Computed values

[r2SCAN linear response] h-FeYO3 (P63cm), transition: Néel: paramagnetic Curie temperature θp from linear-response theory = -953 K
[r2SCAN linear response] V2MgO3 (I4/mmm): paramagnetic Curie temperature θp from linear-response theory = -1666 K
[r2SCAN linear response] AlMn3La4Si4B12 (C222), transition: Néel: paramagnetic Curie temperature θp from linear-response theory = 792 K
[r2SCAN linear response] Fe5NaO8 (Cm), transition: Néel: paramagnetic Curie temperature θp from linear-response theory = -1501 K
[r2SCAN linear response] ordered lithium ferrite (Fe5LiO8): paramagnetic Curie temperature θp from linear-response theory = -1312 K, mean-field Curie temperature from linear-response theory = 1276 K, linear-response spin-wave stiffness constant = 1191 meV Å²
[r2SCAN linear response] Fe12CaO19 (P63/mmc): paramagnetic Curie temperature θp from linear-response theory = -1297 K, mean-field Curie temperature from linear-response theory = 1098 K, linear-response spin-wave stiffness constant = 555 meV Å²